DFT results

We ran HISS on an As dangling bond (backed by one As, one Ga and one In) with added Cl near the interface of Al₂O₃ on As-terminated In₀.₅Ga₀.₅As(001) (in the In₀.₅Ga₀.₅As layer, 1.3 Å from its lower arsenic-terminated (001) boundary with Al₂O₃ (interface 2)) (remark: one site in one model; shallow levels aren't counted; a lower structure may be missing; the passivant also bonds to other atoms; the passivant doesn't stay bonded at the defect; the defect moves or rebonds away from this site; a nearby site is lower; a lower state of another sort isn't counted; the carrier is trapped on other atoms nearby) and found that its preferred charge state in the p-type limit (Fermi level at the In₀.₅Ga₀.₅As VBM) is 1 e and its q(EF = E_CBM), In₀.₅Ga₀.₅As is -2 e.